First-principles data

formula & case & theory & remark & result \\
\hline
pristine (110) face of NiAl & ordered monolayer of the carboxylic acid C7H6O2 (R-COOH → RCOO* + ½ H2, R = phenyl), 4.33 molecules/nm², 2 per cell & rev-vdW-DF2 & this kind of calculation missed its lab check; such changes were mostly too negative & work-function modification Δϕ due to the coating -1.96 eV \\
pristine W(110) & ordered monolayer of the sulfonic acid C18H38O3S (R-SO3H → RSO3* + ½ H2, R = octadecyl), 4.04 molecules/nm², 2 per cell & r2SCAN+rVV10 on rev-vdW-DF2 geometries & this kind of calculation missed its lab check; such changes were mostly too negative; its size may be too small, as electrons may leak into the layer & work-function modification Δϕ due to the coating -3.46 eV \\
bare tetragonal SrTiO3(001), SrO-ended & ordered monolayer of the thiol C8H18S (R-SH → RS* + H*, R = octyl, H* on a surface anion), 4.95 molecules/nm², 3 per cell & r2SCAN+rVV10 on rev-vdW-DF2 geometries & this kind of calculation missed its lab check; such changes were mostly too negative; protons moved, so the layer isn't quite the equation's product & work function shift ΔΦ on coating (vacuum-level step, excluding band bending) 2.05 eV \\
pristine (101̄0) face of AlN & ordered monolayer of the phosphonic acid C11H25O4P (R-PO(OH)2 → RPO3H* + H*, R = 11-hydroxyundecyl, H* on a surface anion), 4.32 molecules/nm², 2 per cell & BEEF-vdW on rev-vdW-DF2 geometries & this kind of calculation missed its lab check; such changes were mostly too negative; protons moved, so the layer isn't quite the equation's product; the molecules pull a cation off the surface, and may etch it & work function shift ΔΦ on coating (vacuum-level step, excluding band bending) 0.15 eV \\
hexagonal La₂O₃, clean (0001) surface & ordered monolayer of the phosphonic acid C10H6F17O3P (R-PO(OH)2 → RPO3H* + H*, R = 1H,1H,2H,2H-perfluorodecyl, H* on a surface anion), 2.49 molecules/nm², 1 per cell & r2SCAN+rVV10 on rev-vdW-DF2 geometries & this kind of calculation missed its lab check; such changes were mostly too negative; protons moved, so the layer isn't quite the equation's product; includes a rearrangement of the surface & work function shift ΔΦ on coating (vacuum-level step, excluding band bending) -0.22 eV \\
pristine Co(0001) & ordered monolayer of the carboxylic acid C12H25NO2 (R-COOH → RCOO* + ½ H2, R = 11-aminoundecyl), 3.81 molecules/nm², 1 per cell & optB88-vdW on rev-vdW-DF2 geometries & this kind of calculation missed its lab check; such changes were mostly too negative; noisy by about 0.05 eV & work-function modification Δϕ due to the coating -1.89 eV \\
bare WC(0001), ending in W & ordered monolayer of the phosphonic acid C8H19O3P (R-PO(OH)2 → RPO3H* + ½ H2, R = octyl), 4.55 molecules/nm², 1 per cell & BEEF-vdW on rev-vdW-DF2 geometries & this kind of calculation missed its lab check; such changes were mostly too negative & work-function modification Δϕ due to the coating -2.79 eV \\
adsorbate-free monoclinic ZrO₂(001) surface & ordered monolayer of the phosphonic acid C8H19O3P (R-PO(OH)2 → RPO3H* + H*, R = octyl, H* on a surface anion), 2.48 molecules/nm², 2 per cell & BEEF-vdW on rev-vdW-DF2 geometries & this kind of calculation missed its lab check; such changes were mostly too negative; the surface may rebuild to a lower form; protons moved, so the layer isn't quite the equation's product; includes a rearrangement of the surface & work function shift ΔΦ on coating (vacuum-level step, excluding band bending) -1.63 eV \\
bare Pt(111) & ordered monolayer of the phosphonic acid C4H11O3P (R-PO(OH)2 → RPO3H* + ½ H2, R = butyl), 4.28 molecules per nm², 2 per cell & r2SCAN+rVV10 on rev-vdW-DF2 geometries & this kind of calculation missed its lab check; such changes were mostly too negative & work-function modification Δϕ due to the coating -2.05 eV \\
β-Si₃N₄(0001) terminated with 6.0 OH nm⁻² and 6.0 NH nm⁻² & ordered monolayer of the silanetriol C11H24O3Si (O-H* + R-Si(OH)3 → O-Si(OH)2R* + H2O, R = undec-10-enyl), 2 molecules/nm², 1 per cell & BEEF-vdW on rev-vdW-DF2 geometries & this kind of calculation missed its lab check; such changes were mostly too negative; the silanes aren't cross-linked & work function shift ΔΦ on coating (vacuum-level step, excluding band bending) -0.34 eV \\
pristine Ru(0001) & ordered monolayer of the thiol C18H38S (R-SH → RS* + ½ H2, R = octadecyl), 4.54 molecules/nm², 2 per cell & r2SCAN+rVV10 on rev-vdW-DF2 geometries & this kind of calculation missed its lab check; such changes were mostly too negative & work-function modification Δϕ due to the coating -1.94 eV \\
pristine Ta(110) & ordered monolayer of the amine C8H19N (R-NH2 → RNH2*, R = octyl), 4.35 molecules/nm², 1 per cell & optB88-vdW on rev-vdW-DF2 geometries & this kind of calculation missed its lab check; such changes were mostly too negative; noisy by about 0.05 eV & work-function modification Δϕ due to the coating -2.79 eV \\